[optB88-vdW//r²SCAN+rVV10] amorphous TiO2 with 4.1 OH per nm², reaction O-H* + Ru(tmm)(CO)3 → O-Ru(CO)3(tmm·H)* (Ru(tmm)(CO)3 = tricarbonyl(trimethylenemethane)ruthenium) at a full inhibitor layer of butylphosphonic acid (bound by BuPO3H2 + OH* → PC4H10O3* + H2O; 3.4 per nm²), less one molecule per cell,, 1.46 nm² cell (remark: not checked against measurements; one patch of a glass that a learned potential made; the reference layer relaxed to a lower form): ΔE_r for forming the adsorbed products from the non-interacting reactants = 0.94 eV
[optB88-vdW//r²SCAN+rVV10] clean ruthenium (0001) surface, reaction Hf(NMe2)4 → C8H23HfN4* + H* (by C-H scission; Hf(NMe2)4 = tetrakis(dimethylamido)hafnium), A = 1.01 nm² per cell (remark: not checked against measurements): ΔE_r for forming the adsorbed products from the non-interacting reactants = -3.55 eV
[optB88-vdW//rev-vdW-DF2] Mo(PF3)* → Mo* + PF3* on the Mo(110) surface (remark: this method puts whole depositions too far uphill): Δ_rE for separately adsorbed species = 0.24 eV
[RPBE//rev-vdW-DF2] the reaction SiFCH3* → CH3* + SiF* on Co/Si-terminated CoSi(100) (remark: not checked against measurements): Δ_rE for separately adsorbed species = 0.58 eV